* (211)-oriented intermetallic Ho$_4$PdGa$_{12}$ surface (space group Im$\bar{3}$m): r2SCAN meta-GGA specific surface energy 1.2 J/m²
* praseodymium osmium silicide Pr$_3$OsSi (space group Fmmm), (131) face: r2SCAN meta-GGA specific surface energy 0.9 J/m²
* Sr3Ga2O6 (space group I4/mmm), (100) surface: r2SCAN meta-GGA specific surface energy 1.0 J/m²
* tungsten boride W$_2$B (space group I4/mcm), (112) face: r2SCAN meta-GGA specific surface energy 3.5 J/m²
* lutetium indium oxide LuInO$_3$ (space group Ibca), (111) face: r2SCAN meta-GGA specific surface energy 1.1 J/m²
* (001)-oriented intermetallic Hf$_3$Cu$_4$ surface (space group I4/mmm): r2SCAN meta-GGA specific surface energy 2.0 J/m²
* BaO3 (space group Aea2), (100) surface: r2SCAN meta-GGA specific surface energy 0.4 J/m²
* magnesium beryllium sulfide MgBeS$_2$ (space group I$\bar{4}$2d), (101) face: r2SCAN meta-GGA specific surface energy 0.8 J/m²
* Fe13Ge2 (space group P-1), (131) surface: DFT (PBEsol) specific surface energy 2.5 J/m²
* RuAl2 (space group Fddd), (111) surface: r2SCAN meta-GGA specific surface energy 2.2 J/m²
* scandium vanadium oxide ScV$_2$O$_4$ (space group I4$_1$/amd), (211) face: r2SCAN meta-GGA specific surface energy 1.6 J/m²
* NdTiBi3 (space group Pbcm), (210) surface: r2SCAN+rVV10 specific surface energy 1.0 J/m²
* cadmium bismuth phosphide CdBiP (space group C2), (13$\bar{1}$) face: r2SCAN+rVV10 specific surface energy 0.6 J/m²
* (111)-oriented Si$_2$BP surface (space group I$\bar{4}$2d): r2SCAN+rVV10 (remark: may be polar) specific surface energy 2.0 J/m²
* (001)-oriented Y$_2$O$_2$Te surface (space group I4/mmm): r2SCAN meta-GGA (remark: may be polar) specific surface energy 1.6 J/m²
* zirconium tungsten oxide ZrWO$_4$ (space group P2/c), (110) face: r2SCAN meta-GGA specific surface energy 0.2 J/m²
* (31$\bar{2}$)-oriented intermetallic MnRh$_4$Sn$_6$ surface (space group I$\bar{4}$2m): r2SCAN meta-GGA specific surface energy 1.2 J/m²
* (110)-oriented half-Heusler RuVSb surface: r2SCAN meta-GGA specific surface energy 1.8 J/m²
* barium indium oxide Ba$_4$In$_6$O$_{13}$ (space group Iba2), (100) face: DFT (PBEsol) specific surface energy 0.8 J/m²
* (100)-oriented intermetallic Fe$_3$Cu surface (space group Pm$\bar{3}$m): r2SCAN meta-GGA specific surface energy 2.2 J/m²
* (001)-oriented intermetallic MnTl$_3$ surface (space group P4$_2$/mnm): r2SCAN meta-GGA specific surface energy 0.5 J/m²
* (111)-oriented intermetallic CaGdHg$_2$ surface (space group Fm$\bar{3}$m): r2SCAN+rVV10 specific surface energy 1.0 J/m²
* calcium copper phosphide Ca$_2$Cu$_6$P$_5$ (space group I4/mmm), (105) face: r2SCAN meta-GGA specific surface energy 0.8 J/m²
* (110)-oriented C$_{15}$H$_8$O$_2$NF$_3$ surface (space group Cc): r2SCAN+rVV10 specific surface energy 0.1 J/m²